Computed values

PBEsol on HSE06 geometries run on tetragonal germania, Ge vacancy defect adjacent to Si at the Ge position, charge -3, spin 1/2, about C1 symmetry, nucleus: Ge with 6 O at 1.85 to 1.96 Å, 3.66 Å from the atom with the most spin (remark: the isotropic part lacks core polarization) finished: isotropic ⁷³Ge hyperfine constant = 1.83 MHz, ⁷³Ge axial hyperfine parameter b (defined by A∥ = a + 2b) = -0.03 MHz